DFT results

Formula & Space group & System & Functional & Remark & Result \\
\hline
AgScZn$_4$ & P6$_3$mc & - & vdW-DF2 & - & density of states within about 0.4 eV of the Fermi level 0.558 states/eV per atom \\
Ba$_2$Sb$_4$Sn$_2$Sr & C2/m & - & PET-OMat-S (machine-learned potential) & - & shear modulus (Hill average) 7.50 GPa; Young's modulus (Hill average) 20.34 GPa; Poisson's ratio (Hill average) 0.356; longitudinal speed of sound in a polycrystal 2.472 km/s; transverse speed of sound in a polycrystal 1.170 km/s; elastic Debye temperature 118.1 K \\
ordered Sn$_{0.0625}$Si$_{0.4375}$Ge$_{0.5}$ & P-42m & neutral silicon vacancy (V$_{\mathrm{Si}}$) (site 3 of 4), 32-atom simulation cell & r²SCAN & - & mean outward shift of the defect site's first shell of neighbours -0.260 Å; largest shift of a host atom 0.300 Å \\
Mo$_3$N$_4$Ti & P6$_3$/mmc & oxygen on the nitrogen site (O$_{\mathrm{N}}$) (next to 6 Mo), 1/16 substitution & rVV10 & - & density of states within about 0.4 eV of the Fermi level 0.477 states/eV per atom \\
Sc2SnO2 & I4/mmm & (100) surface, 5.3 Å film & PBEsol & - & work function 3.6 eV \\
Al$_2$AsIn$_4$P$_5$ & Cm & - & r2SCAN+D3(BJ) & - & calculated widest gap near the Fermi level 1.696 eV; calculated gap between filled and empty levels 1.696 eV \\
RuSiTi & Pnma & neutral interstitial lithium (Li$_{\mathrm{i}}$), 24-atom simulation cell & rSCAN & doubtful: the average over energy may be far from the value at the Fermi level itself, and can even change the other way & density of states within about 0.4 eV of the Fermi level 0.443 states/eV per atom \\
elpasolite Cl$_6$Cs$_2$NaU & - & bromine on the chlorine site (Br$_{\mathrm{Cl}}$), 1/18 substitution & PBEsol & - & lattice constant a 10.88 Å; mean distance from the doped site to its 2 nearest neighbours 2.818 Å; change in volume per atom 0.919 % \\
Pb$_4$SSe$_4$Sn(100) surface & C2/m & film 12.3 angstroms in thickness & MS-PBEl & doubtful: it includes the strain energy of another functional's geometry & surface energy 0.3 J/m2 \\
NSc$_2$Sn$_2$Ti$_2$(001) surface & I4/mmm & film 7.4 angstroms in thickness & TASK & - & density of states within about 0.2 eV of the Fermi level 0.628 states/eV per atom \\
Ni$_2$Pd$_2$Zn$_3$(10-11) surface & R-3m & film 10.5 angstroms in thickness & HSE06 & - & work function 4.0 eV \\
AuCu$_5$Y$_8$Zn$_2$ & I4/mmm & - & MACE-MPA-0 (machine-learned potential) & - & transverse speed of sound in a polycrystal 2.321 km/s; elastic Debye temperature 274.8 K \\
AuTa$_2$(100) surface & Fmmm & film 9.1 angstroms in thickness & PBEsol & - & density of states within about 0.2 eV of the Fermi level 0.991 states/eV per atom \\
BaCrCuS$_2$Te & P2$_1$/m & - & HSE06 & doubtful: it includes the strain energy of another functional's geometry & formation energy -1.1 eV/atom \\
NbNi$_8$ & I4/mmm & - & HSE06 & - & calculated band gap 0.0 eV \\
CaHfIr & P4/nmm & - & r²SCAN & - & density of states within about 0.2 eV of the Fermi level 1.021 states/eV per atom \\
Ca2Pd2Al4SiGe & Amm2 & - & PBEsol & - & bulk modulus 89 GPa \\
Al2BP2As & I-4m2 & - & LDA & doubtful: it includes the strain energy of another functional's geometry & formation energy -0.2 eV/atom \\
Sr3Ga2O6 & I4/mmm & - & SevenNet-l3i5 (machine-learned potential) & - & formation energy -2.4 eV/atom \\
MgTiZn$_2$ & Fm-3m & - & HSE06 & - & density of states within about 0.2 eV of the Fermi level 0.388 states/eV per atom; mean Fermi velocity 4.859 10⁵ m/s \\
MoRh$_4$ & I4/mmm & - & HISS & - & volume 14 Å³/atom \\
AlGaInSe$_3$ & Cm & - & r2SCAN+D3(BJ) & - & hole mass (harmonic mean over directions) 1.896 m_e; energy of mixing from InGa2Se3 and InAl2Se3 in the C2/m structure -4.654 meV/atom \\
BaGaPd$_2$(10-10) surface & P6$_3$/mmc & film 11.4 angstroms in thickness & r²SCAN & - & calculated band gap 0.0 eV \\
AlAs$_2$GaIn$_4$P$_4$ & Cm & - & MACE-MPA-0 (machine-learned potential) & - & longitudinal speed of sound in a polycrystal 4.846 km/s; transverse speed of sound in a polycrystal 2.527 km/s; elastic Debye temperature 285.8 K \\
CsF$_2$Tl(001) surface & C2/m & film 16.2 angstroms in thickness & PBEsol & - & surface energy 0.2 J/m2 \\
AgMgY$_2$ & Fm-3m & gold on the silver site (Au$_{\mathrm{Ag}}$), 1/8 substitution & rVV10 & - & substitution energy -1.1 eV \\
Ba$_5$Ca(010) surface & Amm2 & film 8.5 angstroms in thickness & r²SCAN & doubtful: the cells may differ in a second way, such as a distortion that only some of them made, so their differences needn't come from the stated change & surface energy 0.3 J/m2 \\
Co$_2$Fe$_3$Pd & P4/mmm & - & PBEsol+SOC & - & density of states within about 0.2 eV of the Fermi level 0.700 states/eV per atom; largest spin moment on one atom 2.807 μB; largest orbital moment on one atom, in size 0.066 μB \\
BaO$_6$Sc$_2$Sr$_2$(101) surface & I4/mmm & film 4.0 angstroms in thickness & SCAN+rVV10 & doubtful: it includes the strain energy of another functional's geometry & surface energy 0.9 J/m2 \\
As$_2$GeSc$_6$Te$_3$ & P-1 & neutral tellurium on the scandium site (Te$_{\mathrm{Sc}}$) (next to 1 As, 2 Ge and 3 Te), 36-atom simulation cell & r2SCAN+SOC & - & density of states within about 0.4 eV of the Fermi level 0.371 states/eV per atom \\
SiO$_2$ (silica) & C2/m & bromine on the oxygen site (Br$_{\mathrm{O}}$) (site 4 of 8), 1/24 substitution & HSE06 & - & substitution energy 6.2 eV \\
ordered Cd$_{0.8}$Zn$_{0.2}$Se$_{0.2}$Te$_{0.8}$(010) surface & Cm & film 8.9 angstroms in thickness & MS0 & doubtful: it includes the strain energy of another functional's geometry & surface energy 0.2 J/m2 \\